Simulation summary

amorphous indium gallium zinc oxide with an atomic ratio of In:Ga:Zn = 1:1:4, O atom (bonded to 4 Zn; 3.63 Å from the defect) at an O vacancy holding two H (charge 0; as two H on metals; the missing O was bonded to 4 Zn; nearest metals Zn at 1.9 Å, Zn at 2.0 Å, Zn at 2.1 Å, Zn at 2.1 Å and Zn at 3.7 Å) by r²SCAN (remark: not checked against measurements; a learned potential made the glass; includes a lasting rearrangement of the glass; with the core hole its sign may differ) -> initial-state contribution to the O 1s binding energy shift from the average over O atoms in the defect-free film -0.12 eV, change in the atom's initial-state O 1s binding energy on introducing the defect -0.16 eV
decomposition of surface-bound CH₃NC(CH₃)NCH to surface-bound CH₃NC(CH₃)NC and hydrogen adatom on Ir(111) by r²SCAN+rVV10//rev-vdW-DF2 (remark: the same calculation in rev-vdW-DF2 missed its lab check) -> activation energy from the adsorbed reactant 0.75 eV
an adlayer of CHC on Ni/Si-terminated NiSi(111), 1.16 nm² cell by optB88-vdW//rev-vdW-DF2 (remark: not checked against measurements; the surface itself rearranges) -> adlayer formation energy per adsorbate at 2.6/nm², with gaseous CH₄ and H₂ as reference states 2.83 eV, adlayer formation energy per adsorbate at 4.3/nm², with gaseous CH₄ and H₂ as reference states 3.01 eV, adlayer formation energy per adsorbate at 5.2/nm², with gaseous CH₄ and H₂ as reference states 3.13 eV, adlayer formation energy per adsorbate at 6.0/nm², with gaseous CH₄ and H₂ as reference states 3.21 eV, adlayer formation energy per adsorbate at 6.9/nm², with gaseous CH₄ and H₂ as reference states 3.34 eV, adlayer formation energy per adsorbate at 9.5/nm², with gaseous CH₄ and H₂ as reference states 3.61 eV
reaction Mo((CH3)3CN)2(C2H4)Cl* → Mo((CH3)3CN)2Cl* + C2H4* on Mo(110) by r²SCAN+rVV10//rev-vdW-DF2 (remark: the same calculation in rev-vdW-DF2 missed its lab check) -> activation energy from the adsorbed reactant 0.23 eV
tetragonal-phase HfO₂ with space group P42/nmc, ε_xx = ε_yy = -1% referred to the polar phase's (001) plane, this phase's own lowest-energy orientation by r²SCAN+rVV10 -> effective CN of Hf 6.7, average length of bonds to Hf 2.134 Å, effective CN of O 3.3, average length of bonds to O 2.134 Å
H + Mn system (two neutral atoms in free space), lowest-lying state found, unrestricted orbitals by scalar-relativistic r²SCAN -> net unpaired electron count at an internuclear distance of 0.6 Å 4, net unpaired electron count at an internuclear distance of 0.7 Å 4, net unpaired electron count at an internuclear distance of 0.8 Å 4, net unpaired electron count at an internuclear distance of 0.9 Å 4, net unpaired electron count at an internuclear distance of 1 Å 4, net unpaired electron count at an internuclear distance of 1.1 Å 4
gas-phase reaction GaCl2(OSiH3) → GaCl2 + OSiH3 by a collision-limit estimate on CCSD(T)//PBE0-D3(BJ) (remark: not checked against measurements) -> upper-limit estimate of log10(k_∞ / s⁻¹) at T = 200 °C -30.4, upper-limit estimate of log10(k_∞ / s⁻¹) at T = 300 °C -21.8, upper-limit estimate of log10(k_∞ / s⁻¹) at T = 400 °C -15.8
Ag at the Σ3 symmetric tilt boundary with (112) boundary plane and [1-10] tilt axis in fcc Cu, one solute per 0.63 nm² of boundary area by r²SCAN (remark: this method missed its lab check) -> solute binding energy at the most stable site relative to a substitutional site in bulk Cu, negative if bound -0.27 eV
zinc-blende gallium arsenide, vacancy–vacancy defect pair (Va_Ga–Va_As), charge +1, spin 1/2, about Cs symmetry, nucleus: As with 4 Ga at 2.45 to 2.47 Å, 4.08 Å from the atom with the most spin, mean of 2 alike by PBEsol on HSE06 geometries (remark: sensitive to the k-mesh) -> eQV_zz/h at the ⁷⁵As nucleus 11.0 MHz, atomic spin population (Voronoi partitioning) 0.040 electrons
H₂ adsorbate on the Ru(0001) slab with a pre-existing adlayer of 2.5 Cp rings/nm², in-plane cell area 1.59 nm² by rev-vdW-DF2 (remark: this method missed its lab check on clean surfaces; an adsorbed state may be short-lived; it may split as it lands; the clean surface's cell may differ in width) -> shift in adsorption energy vs. the clean surface (positive if weaker) 0.10 eV
gaseous SiMe3(NEtMe), name: (ethylmethylamino)trimethylsilane by ωB97X-D3(BJ) -> distance from the silicon centre to a ligand carbon atom 1.878 Å, Si–N distance 1.733 Å, C-Si-C bond angle (min.) 108 °, max. bond angle C-Si-C 110 °, C-Si-N bond angle (min.) 109 °, maximum C-Si-N angle 112 °
SiH3I adsorbed on Ni-terminated δ-Ni2Si(100) (axes b < a < c) by detailed balance with unit sticking on rev-vdW-DF2 (remark: this method missed its lab check on binding energies) -> common logarithm of the desorption rate coefficient k_des in s⁻¹ at 200 °C -7.6, common logarithm of the desorption rate coefficient k_des in s⁻¹ at 300 °C -3.4, common logarithm of the desorption rate coefficient k_des in s⁻¹ at 400 °C -0.5
clean α-Al₂O₃(0001) surface, reaction Al* + 3 HCl(g) + pyridine(g) → Al vacancy holding 3 H + AlCl3(py)(g) (py = pyridine) at a top Al atom (originally bonded to 3 O), surface area of 1.37 nm² per cell by RPBE//r²SCAN+rVV10 (remark: not checked against measurements) -> overall ΔE per removed atom -2.59 eV
ZrSi2 (Cmcm) by r²SCAN + Boltzmann transport (remark: this method missed its lab check) -> EMFP at 295 K, ∥ a (ρλ product / phonon-limited resistivity) 15.3 nm, EMFP at 295 K, ∥ b (ρλ product / phonon-limited resistivity) 12.3 nm, electron mean free path λ along c at 295 K, from the ρλ product and the phonon-limited resistivity 15.2 nm, current-weighted average electronic mean free path in the a direction at 295 K 17.0 nm, current-weighted electron MFP along b at 295 K 13.1 nm, current-weighted electron mean free path along the c axis at 295 K 16.7 nm
aqueous [Cu(C2O4)(OH)(H2O)2]⁻, square pyramidal, doublet, ligand bound by 2 carboxyl O; ligand, in any protonation state: oxalate by B3LYP-D4/C-PCM with no outer waters -> harmonic frequency of the highest-energy normal mode 3842 1/cm
CsCl-type IrAl(110) with a thin melt-quenched Ru overlayer, 32 atoms/nm² layer, averaged over 2 samples, 101 Å² surface cell by PBEsol + Boltzmann transport (remark: the same calculation in r2SCAN missed its lab check on pure metals; a learned potential made the layer; so thin a layer can crystallize, which makes the result depend on the cell; a wider cell would probably scatter more) -> non-specularity 1 − p of electron scattering (0 if specular) 0.303, ⟨Δρ·d⟩ per surface, average over current directions, thick film 12.37 μΩ cm nm, excess resistivity × film thickness per surface, thick-film limit, for current flow along [001] 4.46 μΩ cm nm, excess resistivity × film thickness per surface, thick-film limit, for current flow along [1-10] 20.04 μΩ cm nm
CHCHCHCHC(ads) → CHCHCH(ads) + CHC(ads) on mixed-terminated (Al/Ni) NiAl(110) by r²SCAN+rVV10//rev-vdW-DF2 (remark: not checked against measurements) -> energy change of the surface reaction, each species adsorbed on its own 0.44 eV
rutile TiO2 with 1 Ge for Ti in 8 formula units, (101) film clamped to the lattice of RuO2, space group P-1, the ideal rutile cell's axes by PBEsol on r²SCAN+rVV10 geometries (remark: this method missed its lab check) -> electronic contribution to the permittivity along a 7.06, ion-clamped dielectric constant along b 6.87, optical-frequency dielectric constant for E ∥ c 8.19
Si₀.₅Ge₀.₅(100)-(2×1):H with one H per dimer atom, C atom (in C5H13AlO; bonded to 3 H and C; one of 2 alike) of reacted AlMe2(OiPr) (inserted into a surface Ge-Si bond), areal coverage of 0.82 per square nanometer by r²SCAN+rVV10 (remark: one random arrangement of the alloy; other products may be lower) -> C–H bond length 1.09 Å, C-C bond distance 1.51 Å, vertical position with respect to the top non-H surface atom prior to adsorption 2.8 Å
methylated a-SiO₂ (SiOCH model) with 2.8 Si-CH₃ and 1.4 OH per nm², RuO4 adsorbed on a full inhibitor layer of pivalic acid (bound by tBuCOOH + OH* → C5H9O2* + H2O; 0.7 per nm²), A = 1.45 nm² per cell by transition-state theory on HSE06-D3(BJ)//r²SCAN+rVV10 (remark: not checked against measurements; one patch of a glass that a learned potential made; the slab may have a lower form; with estimated vibrations) -> k_B T² d ln k_des/dT for molecular desorption at 250 °C 0.56 eV, log10 of the rate constant for non-dissociative desorption in s⁻¹ at 150 °C 8.7, log10 of the rate constant for non-dissociative desorption in s⁻¹ at 250 °C 10.0, log10 of the rate constant for non-dissociative desorption in s⁻¹ at 350 °C 10.8
zinc-blende aluminum arsenide (F-43m), Mo substitutional on Al, net charge: +1, number of unpaired electrons: 2 by PBEsol -> d(Mo–As) for the 4 closest As atoms 2.45 Å, force constant k of the Mo–As stretch (4 nearest As atoms) 8.7 eV/Å²
exchange reaction AlH(CH₃)₂(g) + AlI₃(g) → Al(CH₃)₂I(g) + AlHI₂(g) by r²SCAN-D4//ωB97X-D3(BJ) (remark: not checked against measurements) -> 298 K reaction enthalpy -22.5 kJ mol⁻¹
Si(100)-(2×1) with every dimer capped by one OH and one H, the OH groups aligned on one side of the row, C atom (in CO; bonded to O, and to 2 Si of the surface) of reacted CO (inserted into a surface Si-Si bond), areal coverage of 0.85 per square nanometer by HSE06 ΔSCF on r²SCAN+rVV10 geometries (remark: not checked against measurements; other products may be lower; less sure, as electrons probably drifted into a level that the hole pulls down) -> E_B(C 1s) − E_B(C 1s, C bonded to O in CO gas) -6.44 eV
rutile-phase TiO₂, (001) film clamped to the lattice of WO2, space group I-4, the ideal rutile cell's axes a ≤ b, single domain at 0 K and fixed strain by PBEsol (remark: the same calculation in r2SCAN+rVV10 missed its lab check; undoped rutile TiO2 comes out much too soft) -> through-thickness large-signal dielectric constant κ for a ±1 MV/cm field swing 72.5, induced polarization along the film normal at E = 1 MV/cm 6.33 μC/cm2, ESD (1 MV/cm, field normal to film) 3.14 J/cm³
Cs adatom on a free-standing 1H-TaS₂ monolayer with a V_S2 column vacancy (top and bottom S of the same column missing), at the site where it adsorbs by rev-vdW-DF2 -> Bader charge of Cs 0.87 e, μ_Cs (Hirshfeld) 0.00 Bohr magnetons, total spin moment M_tot 0 Bohr magnetons, shortest Cs-Ta distance 4.13 Å
reaction Cu(dmap)2* → Cu(CH3N(CH3)CH2CH(CH2)O)(dmap)* + H* on Al-terminated θ-CuAl2(001) precovered with 21.9 Cu per nm², 1.83 nm² cell, dmap: 1-dimethylamino-2-propoxide by rev-vdW-DF2 (remark: the layer has a lower arrangement that the search missed; the barrier may be far too high, as the path may not begin at the reactant's lowest pose; the surface itself rearranges; the layer rearranges into a lower form than its reference; the layer is metastable) -> TS C···H distance (bond cleavage) 1.76 Å, ν_imag of the transition state (magnitude, slab frozen) 836 1/cm, net Bader charge of the adsorbate at the transition state -0.60 e, zero-point energy correction to the forward activation energy -0.20 eV
Al3 Ni2 (P-3m1), Al self-interstitial by RPBE + defect scattering theory (remark: not checked against measurements) -> direction-averaged residual resistivity per atomic percent in the dilute limit 4.45 μΩ cm per at.%
amorphous indium gallium zinc oxide with an atomic ratio of In:Ga:Zn = 1:1:2, O atom (bonded to 2 Ga and 2 Zn; 3.00 Å from the defect) at interstitial H (charge +1; as a hydroxyl; nearest metals In at 2.5 Å, Zn at 2.5 Å, Zn at 2.5 Å, Ga at 2.9 Å and In at 3.2 Å) by r²SCAN (remark: such values missed their lab check; a learned potential made the glass) -> ¹⁷O C_Q -2.22 MHz, asymmetry parameter η of the electric field gradient tensor 0.48
monoclinic zirconia, Zr self-interstitial, charge -1, spin 1/2, about C1 symmetry, nucleus: O with 5 Zr at 2.12 to 2.34 Å, 4.71 Å from the atom with the most spin by r²SCAN on HSE06 geometries -> C_Q(¹⁷O) 1.39 MHz, atomic spin population (Voronoi partitioning) 0.007 electrons
InGaZnO₄ (amorphous, low density, 5.24 g/cm³), O atom (neighbours Zn at 1.89 Å (which has 3 O), In at 2.11 Å (5 O), In at 2.17 Å (5 O); 2.7 Å from the defect) at an O vacancy (charge 0; the missing O was bonded to 2 Ga and 1 Zn; nearest metals Ga at 1.4 Å, Ga at 1.6 Å, Zn at 2.2 Å, Ga at 3.3 Å and In at 3.3 Å) by r²SCAN (remark: not checked against measurements; a learned potential made the glass; with the core hole its sign may differ) -> initial-state contribution to the O 1s binding energy shift from the average over O atoms in the defect-free film 0.04 eV, change in the atom's initial-state O 1s binding energy on introducing the defect 0.37 eV
an isolated pair of neutral Be and La atoms, lowest electronic state found, spin-unrestricted by scalar-relativistic r²SCAN -> net unpaired electron count at an internuclear distance of 0.125 Å 1, net unpaired electron count at an internuclear distance of 0.15 Å 1, net unpaired electron count at an internuclear distance of 0.2 Å 1, net unpaired electron count at an internuclear distance of 0.25 Å 1, net unpaired electron count at an internuclear distance of 0.3 Å 1, net unpaired electron count at an internuclear distance of 0.35 Å 1
gas-phase ion-pair formation e⁻ + Hf(OMe)3(SMe) → Hf(OMe)3⁺ + SMe⁻ + e⁻ by ωB97M-V//ωB97X-D3(BJ) (remark: not checked against measurements) -> thermodynamic threshold energy at 0 K 8.03 eV